Crystal, Space group, System, Theory, Remark, In 3d binding energy shift relative to defect-free bulk in the initial-state approximation (single atom 4.5 Å from the defect centre) [eV], In 3d binding energy shift relative to defect-free bulk in the initial-state approximation (single atom 5.2 Å from the defect centre) [eV]
bixbyite In2O3, Ia-3, "defect pair of Si at the In position and Si at the In position, charge +2, on the In site with 6 O at 2.13 to 2.23 Å", DFT-r2SCAN, "such values missed their lab check, which had only other elements", 0.37, 0.27